Simulation summary

When the reaction AlHI2* → AlI2* + H* on Mo(110) is calculated with rev-vdW-DF2 (remark: this method missed its lab check; no saddle, as the path falls straight to the products; a reactant or product has no intact minimum; further bonds break past the saddle), the apparent activation energy along the proposed path, relative to the reactant in the gas phase is -4.09 eV.